Simulation summary

Compound, Space group, Theory, Rigidity modulus [GPa], Young modulus [GPa], Transverse contraction ratio, ρ [g/cm^3], Modulus of hydrostatic compression [GPa], Universal elastic anisotropy (AU)
Pt₅YGe, P4/mmm, r2SCAN, 71.2, 190, 0.34, 15.9, 193, 0.36
PrSbO₄, P2₁/c, r2SCAN, 51.8, 130, 0.25, 6.27, 75.1, 0.88
SrFe₃P₄O₁₄, P2₁/c, r2SCAN+U, 48.7, 125, 0.28, 3.83, 94.3, 0.15
Bi₂Pd₈As, P4/mmm, r2SCAN, 26.5, 74.9, 0.41, 11.9, 142, 0.39
Ca2MgPd3, R-3m, r2SCAN, 30.4, 80.7, 0.33, 5.96, 77.8, 0.88
CuNa₂As, Cmcm, r2SCAN, 21.1, 52.5, 0.24, 3.70, 34.0, 1.5
BiNiZr, F4̄3m, r2SCAN, 43.8, 116, 0.33, 9.81, 115, 0.56
NiBa, P6₃/mmc, r2SCAN+rVV10, 6.2, 17.1, 0.37, 5.10, 20.0, 23
Zn2TeSe, R3m, r2SCAN+rVV10, 27.0, 70.1, 0.30, 5.55, 58.5, 0.78
Ag2IF·H2O, P21, r2SCAN+rVV10, 10.1, 27.7, 0.37, 5.76, 33.5, 0.85
Au₅AgGe, P4/mmm, r2SCAN, 18.8, 53.6, 0.43, 15.2, 122, 0.58
Rh2AuAl8, C2/m, r2SCAN, 59.8, 156, 0.31, 6.08, 133, 0.21
Ni2SeS3, P-3m1, r2SCAN+rVV10, 31.4, 80.4, 0.28, 5.00, 41.8, 5.3
CuTiPS5, P-1, r2SCAN+rVV10, 14.0, 35.5, 0.27, 3.02, 22.0, 4.5
Au₄Cu₃, I4/mmm, r2SCAN, 21.1, 60.6, 0.43, 15.5, 154, 21
Rh₂MnNb, P4/mmm, r2SCAN, 77.3, 207, 0.34, 9.93, 208, 0.38
CoNaF₃, Pnma, r2SCAN+U, 33.5, 87.7, 0.31, 3.94, 75.9, 0.19
W₁₁V₅, P4/mmm, r2SCAN, 115, 305, 0.32, 15.7, 284, 0.18
Ni₃Rb₂Se₄, Fddd, r2SCAN, 11.1, 28.9, 0.30, 4.90, 20.1, 1.8
Al₃Pd₂Mg₂, C2/m, r2SCAN, 52.0, 132, 0.26, 4.75, 90.8, 0.83
alpha-Tl₂Te₂O₅, -, r2SCAN+rVV10, 14.1, 35.4, 0.26, 7.67, 23.4, 1.6
Ba2Y3S6, C2/m, r2SCAN+rVV10, 34.1, 85.4, 0.25, 4.04, 57.9, 0.81
HgGeSe, P21/m, r2SCAN+rVV10, 11.2, 29.9, 0.33, 8.02, 26.7, 4.9
ordered Mg₀.₆Zn₀.₄, P4₂/mnm, r2SCAN, 27.4, 70.3, 0.28, 3.62, 54.2, 0.84